Calculated properties

r²SCAN predicts that Li2SnN2 (space group P-3m1) has a mean Bader atomic volume of lithium of 2.9 Å³, a mean Bader atomic volume of tin of 11.6 Å³ and a mean Bader atomic volume of nitrogen of 16.2 Å³. r2SCAN+rVV10 predicts that SrCuCrTe3 (space group P21/m) has a mean Bader atomic volume of strontium of 19.9 Å³, a mean Bader atomic volume of copper of 14.6 Å³, a mean Bader atomic volume of chromium of 12.4 Å³ and a mean Bader atomic volume of tellurium of 37.4 Å³. r2SCAN+rVV10 gives K3Y3ZrTe8 (space group R-3m) a mean Bader atomic volume of potassium of 22.6 Å³, a mean Bader atomic volume of yttrium of 16.4 Å³, a mean Bader atomic volume of zirconium of 15.6 Å³ and a mean Bader atomic volume of tellurium of 49.8 Å³. r²SCAN gives HfCuIn (space group P63mc) a mean Bader atomic volume of hafnium of 16.1 Å³, a mean Bader atomic volume of copper of 17.2 Å³ and a mean Bader atomic volume of indium of 22.3 Å³. r2SCAN+rVV10 predicts that C22H28K2O14 (space group P-1) has a mean Bader atomic volume of potassium of 20.1 Å³, a mean Bader atomic volume of hydrogen of 3.7 Å³, a mean Bader atomic volume of carbon of 10.0 Å³ and a mean Bader atomic volume of oxygen of 18.1 Å³. r²SCAN gives CoAl2 (space group P-62m) a mean Bader atomic volume of cobalt of 24.1 Å³ and a mean Bader atomic volume of aluminum of 7.1 Å³. r²SCAN gives Y5Al3 (space group P6_3/mcm) a mean Bader atomic volume of yttrium of 20.7 Å³ and a mean Bader atomic volume of aluminum of 39.3 Å³. r²SCAN gives Sr2Mg3ZnGe4 (space group P-4m2) a mean Bader atomic volume of strontium of 20.5 Å³, a mean Bader atomic volume of magnesium of 7.0 Å³, a mean Bader atomic volume of zinc of 19.2 Å³ and a mean Bader atomic volume of germanium of 36.1 Å³. r2SCAN+rVV10 gives TlAgAcBr5 (space group C2/c) a mean Bader atomic volume of thallium of 32.8 Å³, a mean Bader atomic volume of silver of 23.9 Å³, a mean Bader atomic volume of actinium of 25.6 Å³ and a mean Bader atomic volume of bromine of 40.4 Å³. r²SCAN predicts that TiMoGa (space group I4/mmm) has a mean Bader atomic volume of titanium of 11.6 Å³, a mean Bader atomic volume of molybdenum of 16.8 Å³ and a mean Bader atomic volume of gallium of 19.8 Å³. r²SCAN predicts that YIrP (space group I4_1md) has a mean Bader atomic volume of yttrium of 14.3 Å³, a mean Bader atomic volume of iridium of 23.2 Å³ and a mean Bader atomic volume of phosphorus of 18.4 Å³. r²SCAN predicts that Pd6SbAs2 (space group C2/m) has a mean Bader atomic volume of palladium of 16.3 Å³, a mean Bader atomic volume of antimony of 18.4 Å³ and a mean Bader atomic volume of arsenic of 15.7 Å³. r²SCAN predicts that Zr2VSe4 (space group C2/m) has a mean Bader atomic volume of zirconium of 14.2 Å³, a mean Bader atomic volume of vanadium of 11.6 Å³ and a mean Bader atomic volume of selenium of 28.0 Å³. r²SCAN predicts that Ti5WAl2 (space group I4/mmm) has a mean Bader atomic volume of titanium of 12.5 Å³, a mean Bader atomic volume of tungsten of 28.4 Å³ and a mean Bader atomic volume of aluminum of 20.4 Å³. r²SCAN gives Cu3Ta14S24 (space group P1) a mean Bader atomic volume of copper of 13.5 Å³, a mean Bader atomic volume of tantalum of 13.3 Å³ and a mean Bader atomic volume of sulfur of 21.3 Å³. r²SCAN gives CoNi2InC (space group P4/mmm) a mean Bader atomic volume of cobalt of 10.8 Å³, a mean Bader atomic volume of nickel of 10.9 Å³, a mean Bader atomic volume of indium of 15.5 Å³ and a mean Bader atomic volume of carbon of 8.4 Å³. r2SCAN+rVV10 predicts that CsVSeS2 (space group P-1) has a mean Bader atomic volume of cesium of 36.9 Å³, a mean Bader atomic volume of vanadium of 9.7 Å³, a mean Bader atomic volume of selenium of 32.0 Å³ and a mean Bader atomic volume of sulfur of 30.3 Å³. r²SCAN gives HfZn (space group Pm-3m) a mean Bader atomic volume of hafnium of 16.7 Å³ and a mean Bader atomic volume of zinc of 18.6 Å³. r2SCAN+rVV10 gives La6Ge2Sb3Te (space group C2/m) a mean Bader atomic volume of lanthanum of 24.5 Å³, a mean Bader atomic volume of germanium of 39.0 Å³, a mean Bader atomic volume of antimony of 43.9 Å³ and a mean Bader atomic volume of tellurium of 42.0 Å³. r2SCAN+rVV10 gives BiInBr6 (space group C2) a mean Bader atomic volume of bismuth of 21.9 Å³, a mean Bader atomic volume of indium of 15.1 Å³ and a mean Bader atomic volume of bromine of 37.7 Å³. r²SCAN gives TiNbGe2As2 (space group P4mm) a mean Bader atomic volume of titanium of 10.2 Å³, a mean Bader atomic volume of niobium of 14.0 Å³, a mean Bader atomic volume of germanium of 17.2 Å³ and a mean Bader atomic volume of arsenic of 21.0 Å³. r²SCAN predicts that SmCu2Sn2 (space group P4/nmm) has a mean Bader atomic volume of samarium of 20.6 Å³, a mean Bader atomic volume of copper of 16.6 Å³ and a mean Bader atomic volume of tin of 24.5 Å³. r²SCAN gives Hf3PtAu2Zn3 (space group P-62m) a mean Bader atomic volume of hafnium of 14.1 Å³, a mean Bader atomic volume of platinum of 23.0 Å³, a mean Bader atomic volume of gold of 25.3 Å³ and a mean Bader atomic volume of zinc of 14.2 Å³. r²SCAN gives La3AuAl3Sn2 (space group P-62m) a mean Bader atomic volume of lanthanum of 23.9 Å³, a mean Bader atomic volume of gold of 32.0 Å³, a mean Bader atomic volume of aluminum of 19.0 Å³ and a mean Bader atomic volume of tin of 34.5 Å³. r²SCAN gives Sc8As3PS3 (space group R-3m) a mean Bader atomic volume of scandium of 13.0 Å³, a mean Bader atomic volume of arsenic of 30.0 Å³, a mean Bader atomic volume of phosphorus of 26.5 Å³ and a mean Bader atomic volume of sulfur of 26.4 Å³. r²SCAN gives ScPd12In3 (space group P4/mmm) a mean Bader atomic volume of scandium of 9.8 Å³, a mean Bader atomic volume of palladium of 16.7 Å³ and a mean Bader atomic volume of indium of 14.6 Å³. r²SCAN predicts that AuTeO4 (space group C2/m) has a mean Bader atomic volume of gold of 20.3 Å³, a mean Bader atomic volume of tellurium of 8.9 Å³ and a mean Bader atomic volume of oxygen of 12.0 Å³. r²SCAN predicts that Zr2Ni3Al5 (space group Cmc2_1) has a mean Bader atomic volume of zirconium of 14.6 Å³, a mean Bader atomic volume of nickel of 24.5 Å³ and a mean Bader atomic volume of aluminum of 9.6 Å³. r²SCAN predicts that Ba3Ga2NbO9 (space group P-3m1) has a mean Bader atomic volume of barium of 20.5 Å³, a mean Bader atomic volume of gallium of 7.1 Å³, a mean Bader atomic volume of niobium of 8.8 Å³ and a mean Bader atomic volume of oxygen of 12.3 Å³. r2SCAN+rVV10 predicts that In2NbCl6 (space group P2_1/c) has a mean Bader atomic volume of indium of 28.6 Å³, a mean Bader atomic volume of niobium of 11.9 Å³ and a mean Bader atomic volume of chlorine of 28.3 Å³. r²SCAN gives TaCoIr2 (space group P4/mmm) a mean Bader atomic volume of tantalum of 11.5 Å³, a mean Bader atomic volume of cobalt of 10.6 Å³ and a mean Bader atomic volume of iridium of 17.1 Å³. r2SCAN+U predicts that RbAlCrF6 (space group Imma) has a mean Bader atomic volume of rubidium of 27.7 Å³, a mean Bader atomic volume of aluminum of 3.0 Å³, a mean Bader atomic volume of chromium of 10.4 Å³ and a mean Bader atomic volume of fluorine of 14.4 Å³.